First-principles data

| Compound | Symmetry | Case | Theory | Remark | E_form [eV] |
|---|---|---|---|---|---|
| ScInZr2N4 | R3m, #160 | neutral zirconium vacancy (site 2 of 2), 32-atom cell, from the pure elements | DFT (LDA) | doubtful: it includes the strain energy of another functional's geometry | 4.4 |
| GeSi2N4 | Pm, #6 | neutral nitrogen vacancy (site 7 of 8), 28-atom cell, from the pure elements | DFT-PBE | doubtful: it includes the strain energy of another functional's geometry | 2.0 |
| La3Al11 | C2/m | neutral La vacancy (site 2 of 2), 28-atom cell, La-rich | DFT-PBEsol | - | 3.5 |
| Ga4As3P | P-43m, #215 | neutral arsenic vacancy, 32-atom cell, from the pure elements | PBE+D3 | doubtful: it includes the strain energy of another functional's geometry | 3.4 |